Calculated properties

| compound | functional | remark | thermochemical onset at 0 K [eV] |
|---|---|---|---|
| neutral loss of CF3 on electron ionization of gaseous Si(CF3)F (products: SiF⁺ + CF3 + 2 e⁻) | CCSD(T)//ωB97X-D3(BJ) | not checked against measurements | 10.39 |